First-principles data

With DFT (r2SCAN), we obtain for trigonal C2Si in P3m1 (remark: without LO-TO splitting) a highest zone-center phonon frequency of 1131 cm⁻¹.